First-principles data

1. MgGa₄O₇ [No. 15]: MACE-MPA-0+D3(BJ) (machine-learned potential) lowest optical phonon at the zone centre (negative if imaginary) 69.80 cm⁻¹